Computed values

[ωB97M-V/SMD//B3LYP-D4] the aqueous oxidation of the Si-H bond of SiH(GeH3)2-H (a cluster model of SiGe) by H2O2 with F⁻, 3 further explicit waters, etchant at 1 mol/L, its parts already together, multistep oxidation (remark: this method missed its lab check): electronic complexation energy (reactant complex minus separated reactants) = -22.0 kJ/mol, ΔE_elec of TS1 (Si–O formation, 2 H transfers) vs. separated reactants = 34.8 kJ/mol, electronic energy change on forming the intermediate adduct from the isolated reactants = 25.5 kJ/mol, ΔE(TS2) relative to separated reactants, H-O formation with Si-H and O-O cleavage and H transfer = 91.6 kJ/mol, electronic energy ΔE of the product complex referenced to the free reactants = -448.7 kJ/mol
[rev-vdW-DF2] α-cristobalite SiO2(101) surface with 4.9 single silanol groups per nm², band of the symmetric Ru-C stretch of CH bonded to two C and Ru (mixed with the skeletal bend at Ru bonded to seven C and O; one mode per cell) at the reacting site after the step O-H* + RuCpEt(CO)2 → O-Ru(C5H5)(CO)2* + C2H6, supercell cross-section 1.6 nm² (remark: not checked against measurements; the product may have lower forms; less sure, as it couples to atoms that were held): infrared band strength per cell for out-of-plane polarisation = 2.8 km/mol
[DD-PBE0 on HSE06 geometries] α-Al2O3 in R-3c, Li-on-Al substitution, charge -1, spin 1/2, about C1 symmetry, nucleus: Al with 6 O at 1.86 to 1.95 Å, 1.92 Å from the atom with the most spin: ²⁷Al quadrupolar coupling constant = 5.04 MHz, Voronoi spin population of the atom = -0.006 electrons
[r2SCAN molecular dynamics] Si(100)-(2×1), with one H on each dimer atom, one impact of a neutral 50 eV Ar atom, incident at 75° from the normal, on a line that passes 1.98 Å from H 1.4 Å above the top and 1.01 Å from H 1.4 Å above the top, slab at 0 K, depths below the host's highest atom, negative above it (remark: one trajectory, not a mean): potential energy change at 234 fs = 11.74 eV, potential energy change at 274.1 fs = 11.52 eV
[RPBE] Ti diffusion along the Σ17 (530)[001] symmetric tilt grain boundary in bcc Mo (remark: the same calculation in r2SCAN missed its lab check; may depend on the cell's width): Em of the Ti interstitial/interstitialcy along [3-50] = 1.76 eV
[r2SCAN+rVV10 on rev-vdW-DF2 geometries] bare AlN(10-10), ordered monolayer of the phosphonic acid C11H26NO3P (R-PO(OH)2 → RPO3H* + H*, R = 11-aminoundecyl, H* on a surface anion), 2.59 molecules per nm², 2 per cell (remark: this kind of calculation missed its lab check; such changes were mostly too negative; protons moved, so the layer isn't quite the equation's product): vacuum level shift ΔE_vac on coating, excluding band bending = 0.94 eV
[r2SCAN+rVV10] ferroelectric Pca2_1 Hf0.5Zr0.5O2(001) film sandwiched between O-terminated RuO2(100) electrodes under short-circuit conditions, 8 cation planes thick, ordered alloy, rutile RuO2 strained to fit the film, abrupt single-domain model, polarization counted from cubic fluorite, with 1 O added for each outermost cation at its top interface, polarized away from the top interface (remark: not checked against measurements): fraction of the bulk out-of-plane polarization retained at the center of the film = 61 %
[hybrid DFT (HSE06)] β-Si3N4, vacant N site neighboring an O-on-N substitution, N sites with 3 Si ligands, mean bond length 1.73 Å, and 3 Si ligands, mean bond length 1.74 Å, net spin moment 0 μB when the charge is 0 and 1 μB when it is -1, metastable geometry at charge -1 (remark: such values missed their lab check): lattice relaxation energy in charge state 0, starting from the relaxed structure of charge state -1 = 1.02 eV, Huang–Rhys factor on the q = 0 potential energy surface, starting from the q = -1 structure = 20, accepting-mode phonon energy ħΩ for charge state 0, along the 0/-1 configuration coordinate = 43 meV, lattice relaxation energy in charge state -1, starting from the relaxed structure of charge state 0 = 0.89 eV, Huang–Rhys factor on the q = -1 potential energy surface, starting from the q = 0 structure = 18, accepting-mode phonon energy ħΩ for charge state -1, along the 0/-1 configuration coordinate = 41 meV